First-principles data

r2SCAN meta-GGA run on alpha-quartz O2Si (P3_221, No. 154), F_O-Al_Si complex, charge 0, atom: F with 1 Si at 1.66 Å and 1 Al at 1.89 Å, part of the defect finished: Bader charge of F (ground state) = -0.88 e
r2SCAN on r2SCAN+rVV10 geometries run on clean CoSi2(111) surface with Si–Co–Si trilayer termination, F atom (bonded to Si of the surface) of reacted CF3 (split into CF2 (on Co and Si) and F (on Si)), coverage = 0.91/nm2 (remark: other products may be lower) finished: Bader charge of F (ground state) = -0.85 e, Bader charge of F (with the core hole, counting its charge) = -0.08 e, adsorbate's gain of Bader electrons with the core hole (which overstates the charge transfer) = 0.28
r2SCAN on r2SCAN+rVV10 geometries run on (0001) surface of β-Si3N4 with NH2 and NH coverages of 6.0 and 6.0 nm⁻², F atom (in F5Mo; bonded to Mo; F-Mo 1.91 Å) of the adsorbed product of the step N-H* + MoF6 → N-MoF5* + HF, coverage = 0.67/nm2 (remark: the product may have lower forms; less sure, as electrons probably drifted into a level that the hole pulls down) finished: Bader charge of F (with the core hole, counting its charge) = 0.03 e, adsorbate's gain of Bader electrons with the core hole (which overstates the charge transfer) = 0.40
r2SCAN on r2SCAN+rVV10 geometries run on Ru(0001) with one fcc-bound H atom per top-layer Ru atom, F atom (bonded to Ru of the surface; F-surface Ru 2.01 Å) of reacted ClF3 (split into ClF2 (on Ru) and F (on Ru)), coverage = 0.99/nm2 (remark: other products may be lower) finished: Bader charge of F (ground state) = -0.64 e, Bader charge of F (with the core hole, counting its charge) = -0.03 e, adsorbate's gain of Bader electrons with the core hole (which overstates the charge transfer) = 0.46
r2SCAN on r2SCAN+rVV10 geometries run on a-Al2O3 with F coverage of 7.2 nm⁻², surface F atom (bonded to 2 Al; 0.1 Å above the adsorbate-free surface's top heavy atom) beside intact adsorbed TaCl5, coverage = 0.90/nm2 (remark: one small patch, and a learned potential made the glass; the surface is metastable, as it has a lower form; a bond of the surface opens) finished: Bader charge of F (ground state) = -0.87 e, Bader charge of F (with the core hole, counting its charge) = -0.03 e
r2SCAN on r2SCAN+rVV10 geometries run on bare C54-TiSi2(001), F atom (bonded to Ti of the surface; one of 2 alike) of reacted XeF2 (split into Xe (on Ti) and 2 × F (on Ti)), coverage 0.64 per nm² (remark: the thin slab distorts; the surface is metastable, as it has a lower form; other products may be lower) finished: Bader charge of F (ground state) = -0.67 e, Bader charge of F (with the core hole, counting its charge) = 0.00 e, adsorbate's gain of Bader electrons with the core hole (which overstates the charge transfer) = 0.35
r2SCAN on r2SCAN+rVV10 geometries run on SnO2(110) (rutile, fluorinated, 4.7 terminal F nm⁻² + 4.7 bridging F nm⁻²), surface F atom (bonded to 2 Sn; 0.8 Å below the surface's top heavy atom; one of 6 alike) finished: Bader charge of F (ground state) = -0.72 e, Bader charge of F (with the core hole, counting its charge) = -0.01 e
r2SCAN on r2SCAN+rVV10 geometries run on fluorinated monoclinic HfO2(-111), with 18.3 F per nm², surface F atom (bonded to Hf; 0.5 Å below the adsorbate-free surface's top heavy atom) beside intact adsorbed EtSH, coverage 0.76 per nm² (remark: the surface is metastable, as it has a lower form; a bond of the surface opens) finished: Bader charge of F (ground state) = -0.68 e, Bader charge of F (with the core hole, counting its charge) = 0.04 e
r2SCAN on r2SCAN+rVV10 geometries run on gaseous chlorine monofluoride (ClF), F atom (bonded to Cl), single molecule in vacuum finished: Bader charge of F (ground state) = -0.40 e, Bader charge of F (with the core hole, counting its charge) = 0.18 e
r2SCAN on r2SCAN+rVV10 geometries run on bare (010) surface of NiSi (space group Pnma, b < a and b < c), F atom (in F3Si; bonded to Si; one of 3 alike) of reacted SiF4 (split into F3Si (on Si) and F (on Si)), coverage = 0.89/nm2 (remark: the thin slab distorts; the surface is metastable, as it has a lower form; other products may be lower) finished: Bader charge of F (ground state) = -0.85 e, Bader charge of F (with the core hole, counting its charge) = -0.05 e, adsorbate's gain of Bader electrons with the core hole (which overstates the charge transfer) = 0.54, range of the initial-state F 1s shifts over the like atoms (highest less lowest) = 0.16 eV
r2SCAN meta-GGA run on 4H-CSi, F_i-Cl_C complex, 4H polytype, charge 0, on the C site with 4 Si at 1.88 to 1.90 Å, atom: F with 3 Si at 1.75 to 2.11 Å and 1 Cl at 2.19 Å, part of the defect finished: Bader charge of F (ground state) = -0.94 e
r2SCAN on r2SCAN+rVV10 geometries run on clean RuAl(110) slab, F atom (bonded to Al of the surface) of reacted XeF2 (split into Xe (on Ru), F (on Al) and F (on Al and Ru)), coverage = 1.00/nm2 (remark: other products may be lower) finished: Bader charge of F (ground state) = -0.85 e, Bader charge of F (with the core hole, counting its charge) = -0.11 e, adsorbate's gain of Bader electrons with the core hole (which overstates the charge transfer) = 0.29